First-principles data

formula & space group & system & theory & result \\
\hline
GaN$_{2}$Zr$_{3}$ & P6$_{3}$/mmc & - & DFT (r2SCAN) & r2SCAN electron-phonon resistivity at 300 K in the lowest-resistivity direction, including any SOC correction 67.41 uOhm cm \\
V2CuC & P63/mmc & - & DFT (r2SCAN) & r2SCAN electron-phonon resistivity at 300 K in the lowest-resistivity direction, including any SOC correction 28.37 uOhm cm \\
LiPd$_{6}$Ti & Fm$\bar{3}$m & spin-orbit: if heavy & DFT (r2SCAN) & r2SCAN electron-phonon resistivity at 300 K in the lowest-resistivity direction, including any SOC correction 22.41 uOhm cm; resistivity along the most resistive direction divided by that along the least resistive (r²SCAN, any spin-orbit correction included) 1.00; phonon-limited electrical resistivity at 77 K from the Ziman formula 4.20 uOhm cm; temperature coefficient of the phonon-limited resistivity at 300 K (r2SCAN, with any spin-orbit correction) 0.351 % per K; Drude relaxation time at 300 K (r2SCAN, with any spin-orbit correction) 9.7 fs; ω$_{p}$ (r2SCAN + SOC correction, if any) 4.73 eV \\
La$_{4}$Mg$_{3}$Rh$_{2}$ & P2/m & - & DFT (r2SCAN) & r2SCAN electron-phonon resistivity at 300 K in the lowest-resistivity direction, including any SOC correction 61.83 uOhm cm \\
Mg$_{2}$RuSi$_{2}$ & C2/m & - & DFT (r2SCAN) & r2SCAN electron-phonon resistivity at 300 K in the lowest-resistivity direction, including any SOC correction 23.63 uOhm cm \\
N$_{3}$ScZr$_{2}$ & P$\bar{3}$m1 & spin-orbit: if heavy & DFT (r2SCAN) & r2SCAN electron-phonon resistivity at 300 K in the lowest-resistivity direction, including any SOC correction 15.53 uOhm cm; resistivity along the most resistive direction divided by that along the least resistive (r²SCAN, any spin-orbit correction included) 1.37; phonon-limited electrical resistivity at 77 K from the Ziman formula 1.28 uOhm cm; temperature coefficient of the phonon-limited resistivity at 300 K (r2SCAN, with any spin-orbit correction) 0.446 % per K; Drude relaxation time at 300 K (r2SCAN, with any spin-orbit correction) 6.6 fs; ω$_{p}$ (r2SCAN + SOC correction, if any) 6.61 eV \\
CaNi$_{3}$Zn$_{2}$ & P6/mmm & - & DFT (r2SCAN) & r2SCAN electron-phonon resistivity at 300 K in the lowest-resistivity direction, including any SOC correction 5.29 uOhm cm \\
S$_{2}$Sc$_{3}$Si & Immm & - & DFT (r2SCAN) & r2SCAN electron-phonon resistivity at 300 K in the lowest-resistivity direction, including any SOC correction 15.45 uOhm cm \\
C$_{2}$GaTiV$_{2}$ & P6$_{3}$/mmc & - & DFT (r2SCAN) & r2SCAN electron-phonon resistivity at 300 K in the lowest-resistivity direction, including any SOC correction 17.12 uOhm cm \\
palladium triphosphide & Im$\bar{3}$ & - & DFT (r2SCAN) & r2SCAN electron-phonon resistivity at 300 K in the lowest-resistivity direction, including any SOC correction 92.11 uOhm cm \\
YCu2Al & Fm-3m & - & DFT (r2SCAN) & r2SCAN electron-phonon resistivity at 300 K in the lowest-resistivity direction, including any SOC correction 27.64 uOhm cm \\
V2B3 & Cmcm & - & DFT (r2SCAN) & r2SCAN electron-phonon resistivity at 300 K in the lowest-resistivity direction, including any SOC correction 10.66 uOhm cm \\